Calculated properties

According to DFT-PBE, K2Li3GaO4 (P21/c) has a calculated E_g^dir of 3.453 eV.
At the SevenNet-0 (machine-learned potential) level, TiTaRu2 (Fm-3m) (at 6 GPa) shows a frequency of the lowest Γ-point optical mode (negative values denote imaginary frequencies) of 84.94 cm^-1.
At the DFT-PBEsol level, ordered Hf0.5Zr0.5O2 (P2_1/c) shows an average volume per atom of 13 Å³ per atom.
At the vdW-DF-cx level, zinc germanium dinitride (P-6m2) shows a frequency of the lowest Γ-point optical mode (negative values denote imaginary frequencies) of -237.5 cm^-1.
According to r²SCAN+D3(BJ), ordered BeI1.25Br0.75 (P1) (-1.5% biaxial strain in the (001) plane) (remark: doubtful) has a directionally averaged hole effective mass (harmonic mean) of 2.588 m0.
According to rigid-ion Morse (force field), fluorite-type stannic oxide (remark: without LO-TO splitting) has a highest Γ-point phonon frequency of 660 cm^-1. Measurements on SnO2 (rutile, P42/mnm) find a highest zone-centre phonon of 782 cm⁻¹ (single crystal, B2g).
At the PET-MAD-S 1.6 (machine-learned potential) level, Cu6SnGa (Pmm2) shows a frequency of the lowest Γ-point optical mode (negative values denote imaginary frequencies) of 99.45 cm^-1.
According to DFT-r2SCAN, CSi9 (I-4) has a formation energy from the elements of 0.1 eV atom⁻¹.
At the DFT-PBEsol level, TaTi4N5 (P-6m2) (remark: doubtful) shows a net spin moment of 0.2 μB/atom.
At the PBE0@PBE level, a two-dimensional structure of In6Se5S (-1% biaxial strain in its plane) shows a calculated band gap of 3.1 eV.
At the PBE+D3(BJ) level, ordered InSe0.75S0.25 (P3m1) shows a formation energy from the elements of -0.5 eV atom⁻¹.
At the DFT (LDA) level, ilmenite sodium metaantimonate (R-3) shows a m_e* of 0.38 m0.
According to PBE+U, BaV3Mn4O12 (P1) has a formation energy from the elements of -2.3 eV atom⁻¹.
According to SevenNet-0 (machine-learned potential), GaAlAsSb (Pm) has an average volume per atom of 27 Å³ per atom.
At the DFT-PBE level, W2Re2S7Se (Pm) shows an electronic density of states near the Fermi level (within about 0.4 eV) of 0.393 states/eV per atom.
At the DFT (LDA) level, Mn2ZrTiO6 (R3) shows a formation energy from the elements of -2.7 eV atom⁻¹.
According to MS2, PtSn4 (Ccce) (+3% uniaxial strain along [001]) has an electronic density of states near the Fermi level (within about 0.2 eV) of 0.298 states/eV per atom.
At the DFT-PBE level, BaSrHfTiO6 (F-43m) (+3.6% biaxial strain in the (110) plane) shows a calculated band gap of 2.3 eV.
At the DFT (LDA) level, Zr2Ta3N5 (R-3m) (at 20 GPa) shows an electronic density of states near the Fermi level (within about 0.2 eV) of 0.366 states/eV per atom.
At the PBE+D3(BJ) level, GaSbSe2Te (R3m) shows a frequency of the lowest Γ-point optical mode (negative values denote imaginary frequencies) of 39.59 cm^-1.
According to SCAN, Li2As3 (C2/m) (remark: doubtful: it includes the strain energy of another functional's geometry) has a formation energy from the elements of -0.3 eV atom⁻¹.
According to MACE-MPA-0 (machine-learned potential), Fe2Co3Pt (Cmmm) (remark: without LO-TO splitting) has a highest Γ-point phonon frequency of 243 cm^-1.
At the DFT-PBEsol level, Ti3CoPd2Ge3 (Amm2) shows an electronic density of states near the Fermi level (within about 0.2 eV) of 0.772 states/eV per atom.
At the DFT-PBE level, Pd5BiSn (R3m) shows an electronic density of states near the Fermi level (within about 0.2 eV) of 0.508 states/eV per atom.